Calculated properties

compound & symmetry & system & theory & remark & result \\
\hline
beta-Si3N4 & P63/m & defect pair of aluminum at the silicon position and carbon at the nitrogen position, lowest-energy configuration for each charge state & DD-r2SCAN & not checked against measurements & (+/0) thermodynamic transition level above the valence band edge 0.78 eV; rate of change with pressure of ET − EV for the (+1/0) level -3 meV/GPa; shift per unit pressure of the (+1/0) trap depth measured from the conduction band edge, EC − ET 17 meV/GPa \\
Ni monomer at a close-packed step on Au(100) & - & - & DFT-PBEsol & the same calculation in r2SCAN+rVV10 missed its lab check on metal adatoms & adsorption energy at the step foot, relative to the free atom (negative = bound) -4.375 eV \\
amorphous In-Ga-Zn oxide (In:Ga:Zn = 10:1:1) & - & O atom (bonded to 3 In and 1 Zn; 3.15 Å from the defect) at interstitial H (charge +1; as a hydroxyl; nearest metals In at 2.7 Å, In at 2.7 Å, In at 2.9 Å, Zn at 3.1 Å and In at 3.1 Å) & HSE06 on r2SCAN geometries & such values missed their lab check; a learned potential made the glass & NQCC C_Q for ¹⁷O 3.82 MHz \\
GaAs & - & defect pair of silicon at the arsenic position and a gallium monovacancy, charge -1, spin 1/2, about Cs symmetry, nucleus: As with 3 Ga at 2.42 to 2.46 Å, 3.74 Å from the atom with the most spin, mean of 2 alike & DD-PBE0 on HSE06 geometries & this charge is never the stable one; the isotropic part lacks core polarization & ⁷⁵As isotropic hyperfine coupling constant a_iso 91.8 MHz; b(⁷⁵As) (anisotropic hf term, A∥ = a + 2b) 11.0 MHz \\
amorphous oxide with a metal composition of In:Ga:Zn = 3:2:1 & - & O atom (bonded to 1 In, 2 Ga and 1 Zn; 3.16 Å from the defect) at interstitial H (charge -1; as H on metal; nearest metals In at 1.8 Å, In at 2.2 Å, Zn at 2.8 Å, In at 3.2 Å and Ga at 3.4 Å) & DFT (r2SCAN) & not checked against measurements; a learned potential made the glass; usually not the lowest form at this charge; without the cell's charged background, about 0.2 eV higher per unit of positive charge; with the core hole its sign may differ & O 1s binding energy shift in the initial-state approximation, relative to the O mean in the pristine film 0.12 eV; O 1s binding energy shift in the initial-state approximation, relative to the same atom without the defect -0.18 eV \\
α-cristobalite SiO2(101) with a single-silanol surface concentration of 4.9 × 10¹⁴ cm⁻² & - & reaction OH* + phenol → OPh* + H2O (surface group's replacement), simulation cell of area 1.63 nm² & r2SCAN+rVV10 & not checked against measurements & binding energy of the reactant to the surface (negative if bound) -0.96 eV; reaction energy from separated reactants to separated products -0.04 eV; E_rxn at the preferred site among those considered (non-interacting reactants to non-interacting products) -0.15 eV; E(adsorbed products before desorption) − E(separated reactants) -0.46 eV; energy change on desorption of the product molecule (adsorbed → gas) 0.42 eV \\
amorphous Al2O3 between Mo(110) electrodes & - & model's 4 Al atoms bonded to three O and two Mo in the amorphous Al2O3 in a stack & PBEsol on r2SCAN geometries & atoms' shifts narrowly missed their lab check; one small model of the interface; the stack has a lower, rebuilt form; the shift's zero is unsure by a few tenths of an eV; the frozen core made Al's shifts 12% off in test molecules & average initial-state contribution to the Al 2p binding-energy shift, measured from the mean line 3 to 5.5 Å into the amorphous Al2O3 from the metal -0.27 eV; minimum initial-state Al 2p core-level shift relative to the mean line in amorphous Al2O3 3 to 5.5 Å from the metal -0.63 eV; maximum initial-state ΔEB(Al 2p) relative to the mean EB at 3–5.5 Å from the metal in amorphous Al2O3 0.19 eV \\
InAl3P4 & P-43m & interstitial H, an ordered alloy, with the pure elements as reservoirs & r2SCAN with HSE06 band edges & a lower state may be missing; not checked against measurements & midgap formation energy 1.29 eV; energetically most favorable charge state, Fermi level halfway between VBM and CBM 1 e \\
O-vacancy–2H complex near the interface of an orthorhombic Hf0.5Zr0.5O2(100) layer on amorphous SiO2 & - & 5.7 Å into the a-SiO2 from interface 1 & hybrid DFT (HSE06) & one site in one model & net spin moment, q = +1 1 Bohr magnetons; largest Hirshfeld-projected spin on any one atom, an Si atom, charge state +1 0.57 Bohr magnetons \\
amorphous oxide with a metal composition of In:Ga:Zn = 2:1:2 & - & In atom (neighbours O at 2.16, 2.25, 2.31, 2.33 and 2.34 Å; H at 1.87 Å; nearest metal Zn at 2.88 Å; 1.87 Å from the defect) at an O vacancy holding one H (charge -1; as H on metal; the missing O was bonded to 1 In, 1 Ga and 1 Zn; nearest metals Ga at 1.8 Å, Zn at 1.9 Å, Zn at 2.5 Å, In at 2.7 Å and Ga at 3.6 Å) & DFT (r2SCAN) & not checked against measurements; a learned potential made the glass; it may ionize in a larger cell; metals trap two of the electrons, and in HSE06 such forms are almost never as stable as charge +1; without the cell's charged background, about 0.2 eV higher per unit of positive charge; with the core hole its sign may differ & In 1s binding energy shift in the initial-state approximation, relative to the In mean in the pristine film 0.20 eV; In 1s binding energy shift in the initial-state approximation, relative to the same atom without the defect -0.26 eV \\
the aqueous cleavage of the Ge-H bond of GeH(SiH3)2-H (a cluster model of SiGe) by acid hydrolysis with H3O⁺ & - & 3 further explicit waters, etchant at 1 mol/L, direct path with no adduct & ωB97M-V/C-PCM//B3LYP-D4 & this method missed its lab check; the change with temperature is unreliable; ωB97M-V's barriers for Ge and SiGe are far above those from measured etch rates & log10 of the pseudo-first-order Eyring rate constant per bond in s⁻¹ at 80 °C and 1 mol/L etchant -10.6; log10 of the pseudo-first-order Eyring rate constant per bond in s⁻¹ at 160 °C and 1 mol/L etchant -7.9 \\
4H-SiC & P63mc & defect pair of arsenic at the silicon position and scandium at the silicon position, 4H polytype, charge +1, spin 1/2, on the hexagonal site of Si and the quasi-cubic site of Si, about Cs symmetry, nucleus: Si with 4 C at 1.86 to 1.88 Å, 1.86 Å from the atom with the most spin, mean of 2 alike & r2SCAN on HSE06 geometries & the isotropic part lacks core polarization & isotropic HFCC of ²⁹Si 25.5 MHz; ²⁹Si dipolar hyperfine coupling T (A∥ = a_iso + 2T) 0.87 MHz \\